Simulation summary

Al<sub>3</sub>B<sub>2</sub>As<sub>5</sub> (I-4m2); DFT (r2SCAN); length of lattice vector a 3.728 Å; length of lattice vector c 27.31 Å
BaAu<sub>2</sub>GeTe<sub>4</sub>(010) surface (I222), 15.9 Å thick; PBEsol+D3(BJ); ionization energy 5.26 eV
Hf<sub>2</sub>CuGa<sub>2</sub> (P4/mbm); DFT (r2SCAN); formation energy -0.45 eV atom⁻¹
Rb<sub>2</sub>HOBr(100) surface (P2<sub>1</sub>/m), 13.1 Å thick; DFT (LDA); ionization energy 4.44 eV